DFT results

BiSb3STe5 (space group Pm, No. 6), +1.2% uniaxial strain along [001] by r2SCAN+D3(BJ) -> longest center-to-vertex distance in the Bi coordination polyhedron 3.144 Å, average lateral strain -0.226 %
SrBi2O4 (space group C2/m), -0.75% biaxial strain in the (100) plane by r2SCAN+D3(BJ) -> longest center-to-vertex distance in the Bi coordination polyhedron 2.266 Å